Simulation summary

Compound, Space group, Method, Remark, Excess enthalpy over a mechanical mixture of Cmcm Al2TiO5 and Cmcm Ga2TiO5 [meV per atom]
AlGa3Ti2O10, "Cm, no. 8", r²SCAN-L, doubtful: it includes the strain energy of another functional's geometry, 4.116